First-principles data

## 4-layer stack of BN in Ab Ba Ab Ba stacking, sites lettered from the bottom, anions in capitals
r²SCAN+rVV10 results
remark: not checked against measurements
interlayer adhesion energy per interface: 21.08 meV Å⁻²
change in electrostatic potential from the bottom vacuum to the top vacuum: 0.0 mV
P_2D (out of plane, positive upward): 0.000 pC/m